Computed values

Zn2STe [R3m] / DFT-LDA / cell volume per atom 23.2 Å³ per atom